DFT results

compound & functional & remark & result \\
\hline
amorphous La58Sr42 oxide & r2SCAN+rVV10 & a learned potential made the glass & harmonic phonon specific heat at 100 K 0.199 J/(g K); harmonic phonon specific heat at 150 K 0.271 J/(g K); harmonic phonon specific heat at 200 K 0.316 J/(g K); harmonic phonon specific heat at 250 K 0.344 J/(g K); harmonic phonon specific heat at room temperature 0.362 J/(g K); harmonic phonon specific heat at 400 K 0.383 J/(g K) \\
amorphous In50Zn50 oxide & r2SCAN+rVV10 & a learned potential made the glass & harmonic phonon specific heat at 500 K 0.468 J/(g K); harmonic phonon specific heat at 600 K 0.480 J/(g K) \\
amorphous Sn$_{0.5}$Ge$_{0.3}$Zn$_{0.2}$O$_{1.8}$ & r2SCAN+rVV10 & a learned potential made the glass; this method failed its lab check; its conductivities tend to be low & AF thermal conductivity at 100 K 0.415 W/(m·K); AF thermal conductivity at 150 K 0.550 W/(m·K); AF thermal conductivity at 200 K 0.643 W/(m·K); AF thermal conductivity at 250 K 0.707 W/(m·K); AF thermal conductivity at 400 K 0.809 W/(m·K); AF thermal conductivity at 500 K 0.840 W/(m·K) \\
amorphous Si$_{0.5}$B$_{0.25}$Li$_{0.25}$O$_{1.5}$ & r2SCAN+rVV10 & a learned potential made the glass & longitudinal speed of sound 5.44 km s⁻¹; shear wave velocity 3.23 km s⁻¹ \\
amorphous Nb78Ta15Ti7 oxide & r2SCAN+rVV10 & a learned potential made the glass & 300 K min. thermal conductivity (Cahill-Pohl) 0.82 W/(m·K); high-T Cahill-Watson-Pohl minimum thermal conductivity 0.89 W/(m·K); longitudinal speed of sound 4.47 km s⁻¹; shear wave velocity 2.54 km s⁻¹ \\
amorphous Ge23Ga14S63 & r2SCAN+D3 & a learned potential made the glass & calculated energy gap excluding band tails 2.238 eV \\
amorphous Si$_{0.72}$Y$_{0.21}$Al$_{0.07}$O$_{x}$N$_{y}$ (N/(N+O) = 0.72) & r2SCAN+rVV10 & a learned potential made the glass; this method failed its lab check; its conductivities tend to be low & AF thermal conductivity at 600 K 1.23 W/(m·K) \\
B$_{20}$Co$_{10}$Fe$_{57}$Nb$_{13}$ glass & r2SCAN meta-GGA & a learned potential made the glass & harmonic phonon specific heat at 500 K 0.450 J/(g K); harmonic phonon specific heat at 600 K 0.458 J/(g K) \\